DFT-LDA gives CaGeCl4 (C2/m) (using the CaSnCl4 cell parameters) (remark: doubtful) an average electron effective mass of 0.82 mₑ.

r2SCAN+SOC gives Ba2MnB2O6 (C2/m) (spins ferromagnetic) an average electron effective mass of 1.52 mₑ.